DFT results

- the reaction RuH* → Ru* + H* on Ru(0001): harmonic transition-state theory on optB88-vdW//rev-vdW-DF2 (remark: the same calculation in rev-vdW-DF2 missed its lab check on barriers) log10 of the forward rate constant in s⁻¹ at 200 °C 11.8, log10 of the forward rate constant in s⁻¹ at 300 °C 12.0, log10 of the forward rate constant in s⁻¹ at 400 °C 12.2, 300 °C reverse rate constant per site at unit coverages, log10(k/s⁻¹) 10.2
- reaction N2H4* → 2 NH2* on Mo(110) precovered with 1.1 PhEt per nm², 1.75 nm² cell, PhEt: ethylbenzene: harmonic transition-state theory on rev-vdW-DF2 (remark: this method missed its lab check on clean surfaces' barriers) log10 of the forward rate constant in s⁻¹ at 200 °C 11.0, log10 of the forward rate constant in s⁻¹ at 300 °C 11.4, log10 of the forward rate constant in s⁻¹ at 400 °C 11.8, 300 °C reverse rate constant per site at unit coverages, log10(k/s⁻¹) -13.5